Compound & Symmetry & System & Method & Remark & Result \\
\hline
Ti(0001) clean surface & - & reaction N2H4 → NHNH2* + H* (dissociative adsorption), 1.19 nm² surface cell & rev-vdW-DF2//r²SCAN+rVV10 & not checked against measurements; its electronic state is in doubt; r2SCAN+rVV10's magnetism here may be an artefact & reaction energy (from the separated reactants to the product) -3.81 eV \\
hydroxylated (101) face of α-cristobalite SiO$_{2}$ with 4.9 OH nm⁻² present as single silanols & - & band of the Zr-Cl stretch of Cl bonded to Zr (one mode per cell) at the reacting site after the step Hf-O-H* + ZrCl4 → Hf-O-ZrCl3* + HCl (earlier: HfCl4 binds at O-H and loses Cl as HCl, then H2O replaces the grafted group's Cl with OH, releasing HCl (three times)), cell area 1.6 nm² & r²SCAN+rVV10 & not checked against measurements; the product may have lower forms; less sure, as it couples to atoms that were held & infrared intensity (per cell, field normal to the surface) 0.9 km/mol \\
elementary step SiF$_{4}$* → SiF$_{3}$* + F* on the Si termination of NbSi$_{2}$(10-12) at 5.2 nm⁻² Cl precoverage & - & surface cell area 1.53 nm² & r²SCAN+rVV10//rev-vdW-DF2 & the same calculation in rev-vdW-DF2 missed its lab check on clean surfaces' barriers & activation barrier from the adsorbed reactant 1.16 eV; reverse activation barrier from the separately adsorbed products 1.33 eV; energy of the transition state relative to the gas-phase reactant 0.85 eV; energy of the transition state less that on the clean surface, both relative to the gas 0.44 eV \\
O dangling bond (backbond to one Si) near the SiO$_{2}$/strained-Si$_{0.5}$Ge$_{0.5}$(001) interface, Si$_{0.5}$Ge$_{0.5}$ strained to Si & - & 5.3 Å into the amorphous SiO2 from interface 1, total charge 0, reaction: O-H + H′2 → O-H′ + HH′ & r²SCAN+rVV10 & one path at one site in one model; the products have a lower arrangement; the same calculation in HSE06 missed its lab check & reverse barrier 2.80 eV \\
gas-phase protolysis Ta((CH3)3CN)(N(CH3)2)3 + CH3OH → Ta((CH3)3CN)(N(CH3)2)2(CH3O) + HN(CH3)2 & - & - & r²SCAN-D4//ωB97X-D3(BJ) & the same calculation in ωB97M-V missed its lab check on activation energies & activation enthalpy at 298 K (from separated reactants, singlet path) -33.4 kJ/mol \\
zinc-blende BP & F-43m & $\mathrm{Bi_{B}}$ center & DD-RSH-CAM & spin-orbit coupling matters here, and is left out & transition level above valence band (+2/+1) 0.79 eV; transition level below conduction band (+2/+1) 1.16 eV; transition level above valence band (+1/0) 1.28 eV; transition level below conduction band (+1/0) 0.67 eV \\
bond scission of adsorbed CHCHCHCC that gives CHCHCC* and CH* on the Al-terminated (10-11) surface of Ni$_{2}$Al$_{3}$ & - & - & harmonic transition-state theory on RPBE//rev-vdW-DF2 & - & log10 of the forward rate constant in s⁻¹ (200 °C) -3.7; log10 of the forward rate constant in s⁻¹ (300 °C) -0.8; log10 of the forward rate constant in s⁻¹ (400 °C) 1.3; log10 of the backward rate constant in s⁻¹ (300 °C, per site at unit coverages) -6.6 \\
PbF$_{2}$ (bulk) & Fm-3m & etch reaction PbF2(s) + HNMe2(g) → PbF(NMe2)(g) + HF(g) & rev-vdW-DF2//r²SCAN+rVV10 & only r2SCAN+rVV10 has a lab check's verdict & overall reaction energy per atom removed 2.93 eV \\
reaction IrCp(CO)* → Ir(Cp)* + CO* on Ir(100) & - & - & optB88-vdW//rev-vdW-DF2 & the same calculation in rev-vdW-DF2 missed its lab check; an adsorbate's ring lies on the surface, and has nearly left its metal; an earlier saddle may be higher & activation barrier from the adsorbed reactant 0.42 eV \\
wurtzite AlN & P63mc & Be on Al's site next to a vacancy of Al, charge -1, spin 3/2, about Cs symmetry, nucleus: Al with 4 N at 1.87 to 1.91 Å, 3.67 Å from the atom with the most spin, mean of 2 alike & HSE06 & a state with opposed spins is lower; the ground state is unsure & quadrupole coupling eQVzz/h of ²⁷Al 4.45 MHz; field-gradient asymmetry η 0.84; net spin on the atom (in its Voronoi cell) 0.000 electrons; net s spin on the atom (in its PAW sphere) -0.003 electrons; net p spin on the atom (in its PAW sphere) -0.005 electrons; net d spin on the atom (in its PAW sphere) 0.004 electrons \\
Ru(acetylacetonato)3 on (10-15)-oriented Ru with predeposited Al at an areal density of 5.9 atoms/nm² & - & 1.69 nm² cell, acac: acetylacetonate & rev-vdW-DF2 & - & net Bader charge on the adsorbate -1.54 e; work function change on adsorption -0.90 eV; highest harmonic wavenumber of the adsorbate 3114 cm-1 \\
amorphous InGaZnO4 & - & In atom (with a share of the trapped electrons; neighbours O at 2.16, 2.24, 2.25 and 2.54 Å; nearest metal In at 2.90 Å; 1.76 Å from the defect) at an O vacancy holding one H (charge -1; as H on metal; the missing O was bonded to 2 In and 1 Zn; nearest metals In at 1.8 Å, In at 1.9 Å, Zn at 2.2 Å, Ga at 2.8 Å and Ga at 3.0 Å) & r²SCAN ΔSCF & not checked against measurements; a learned potential made the glass; the structure isn't a minimum in HSE06; it may ionize in a larger cell; metals trap two of the electrons, and in HSE06 such forms are almost never as stable as charge +1; without the cell's charged background, about 0.2 eV higher per unit of positive charge & core-level In 3d binding-energy shift (relative to its element's mean in the defect-free film) -0.34 eV \\